{"formula": "orthorhombic BiSbS₃", "sg": "Pmc2₁", "xc": "SCAN", "theoretical minimum direct band gap [eV]": 1.436}